Simulation summary

Calculations on HfNi$_6$Si$_4$ [P$\bar{6}$m2] with r²SCAN yield a Fermi-level DOS projected onto Hf 5d orbitals (per eV per Hf atom) of 1.29, a Fermi-level DOS projected onto Ni 3d orbitals (per eV per Ni atom) of 0.72 and a Fermi-level DOS projected onto Si 3p orbitals (per eV per Si atom) of 0.31.
With r²SCAN, we obtain for Ca$_2$ScGaO [P4/mmm] a Fermi-level DOS projected onto Ca 3d orbitals (per eV per Ca atom) of 0.13, a Fermi-level DOS projected onto Sc 3d orbitals (per eV per Sc atom) of 0.34, a Fermi-level DOS projected onto Ga 4s orbitals (per eV per Ga atom) of 0.003, a Fermi-level DOS projected onto Ga 4p orbitals (per eV per Ga atom) of 0.11 and a Fermi-level DOS projected onto O 2p orbitals (per eV per O atom) of 0.001.